Calculated properties

* cleavage of the Si–N bond in the silicon nitride model cluster Si(NH2)2(OH)-NHSiH3 by aqueous OH⁻ in the presence of N(CH3)4⁺, with 3 extra water molecules treated explicitly, 1 mol L⁻¹ preassembled etchant, via an associative pathway: LC-ωPBE-D3(BJ)/SMD//B3LYP-D4 (remark: this method missed its lab check) Gibbs energy of the reactant complex relative to the separated reactants (25 °C) -5.4 kJ/mol, Gibbs energy of the first transition state relative to the separated reactants (Si-O forms, 25 °C) 57.5 kJ/mol, Gibbs energy of the first intermediate relative to the separated reactants (adduct, 25 °C) 26.4 kJ/mol, Gibbs energy of the second transition state relative to the separated reactants (H transfer, 25 °C) 53.7 kJ/mol, Gibbs energy of the second intermediate relative to the separated reactants (adduct, 25 °C) 45.6 kJ/mol, Gibbs energy of the third transition state relative to the separated reactants (Si-N breaks, 25 °C) 51.4 kJ/mol
* acidic Si–O hydrolysis (cluster: Si(CH3)(OH)2-OSiH3, model for: low-k SiCOH, etchant: aq. H3O⁺), 3 extra explicit H2O, [etchant] = 1 M, associative pathway: ωB97M-V/C-PCM//B3LYP-D4 (remark: this method missed its lab check; probably too high, as the hydronium must stay beside the bond) Gibbs energy of the reactant complex relative to the separated reactants (25 °C) 30.5 kJ/mol, Gibbs energy of the first transition state relative to the separated reactants (Si-O forms and 2 H transfers, 25 °C) 86.5 kJ/mol, Gibbs energy of the intermediate relative to the separated reactants (adduct, 25 °C) 84.9 kJ/mol, Gibbs energy of the second transition state relative to the separated reactants (Si-O breaks and H transfer, 25 °C) 86.9 kJ/mol, Gibbs energy of the product complex relative to the separated reactants (25 °C) 41.8 kJ/mol